Within DFT (r2SCAN), β-Nb₂N (space group P3̄1m) is found to have a magnetization M of 0.0 μB per atom.

AlInCu₂Te₄ (space group I4̄) was studied in r2SCAN+rVV10, where its heat of formation equals -0.4 eV atom⁻¹.

Within r2SCAN+U, with HSE06's ε∞, CuGd₃O₆ (space group Cmmm) is found to have a wavenumber of the highest vibrational mode at the Brillouin zone center with TO–LO splitting of 664 cm-1.

Within hybrid DFT (HSE06), β-GeTe is found to have a calculated direct gap Eg^dir of 0.44 eV, a calculated band gap including spin-orbit coupling of 0.30 eV, a ρ of 6.30 g/cm³ and a decomposition energy ΔEd (compound minus competing phases) of 55 meV per atom. When it is measured, the density is 6.16 g/cm³ (cubic, 298 K). When GeTe (R3m) is measured, the optical gap is 0.5 eV.

ZrTeS (space group P3̄m1) was studied in rev-vdW-DF2, where its ρ equals 5.38 g/cm³, its decomposition energy ΔEd (compound minus competing phases) equals 53 meV per atom and its DOS at the Fermi level equals 0.32 per eV per atom.

Within AMSET without the carriers' screening of phonons (r2SCAN's bands fitted to HSE06's, with spin-orbit coupling), CuCd2GaTe4 (space group I-42m) is found to have a ratio of POP to total scattering rate for holes in the pristine crystal at T = 600 K of 93 %, a thermoelectric power factor (PF) anisotropy ratio, best/worst axis, with hole doping optimized for the best axis (AMSET, T = 600 K) of 1.0, an AMSET best-axis power factor S²σ at optimal hole doping at 600 K of 17.8 μW/(cm K²), an AMSET electrical conductivity at 600 K for a hole concentration of 10¹⁹ cm⁻³ of 57 S/cm and a μp from AMSET at 600 K and 10¹⁹ holes/cm³ of 35 cm² V⁻¹ s⁻¹.

Sc₄O (space group Cmce) was studied in r2SCAN+rVV10, for the best-conducting or the mean polarisation (remark: above a zero of ε1 at 0.48 eV that is too damped to count), where its energy of the first plasmon for the polarisation of highest conductivity or averaged over polarisations equals 13.03 eV.

RuCoF₆ (space group R3̄) was studied in DFT (r2SCAN), where its ρ equals 4.59 g/cm³, its decomposition energy ΔEd (compound minus competing phases) equals -47 meV per atom and its cohesive energy per atom equals 4.13 eV atom⁻¹.